Task: estimate the vdW-DF-cx result for Mg3BN3 (P4/mmm) (+3% biaxial strain in the (001) plane).
Answer: lowest zone-centre optic mode frequency (negative when imaginary) 145.6 cm^-1

Task: estimate the DFT (PBEsol) result for ZnHgTe2 (P3m1, No. 156).
Answer: lowest zone-centre optic mode frequency (negative when imaginary) 18.45 cm^-1

Task: estimate the DFT (PBEsol) result for AgZnAsO4 (I-4, No. 82) (+1.5% biaxial strain in the (001) plane).
Answer: lowest zone-centre optic mode frequency (negative when imaginary) 46.98 cm^-1, average high-frequency dielectric constant 3.969, isotropically averaged refractive index n(λ → ∞) 1.992 and optical anisotropy Δn (n_e − n_o) -0.096

Task: estimate the r2SCAN meta-GGA result for hexagonal PdTe (+1.2% uniaxial strain along [1-100]).
Answer: lowest zone-centre optic mode frequency (negative when imaginary) 67.37 cm^-1